Calculated properties

## Mg at the Σ11 (113)[1-10] symmetric tilt grain boundary in bcc Mo, solute on the Mo site 2.3 Å away from the interface plane, boundary area of 0.99 nm² per solute atom
r²SCAN results
remark: this method missed its lab check
E_seg vs. substitutional solute in bulk Mo (E_seg < 0: segregation favored): -0.12 eV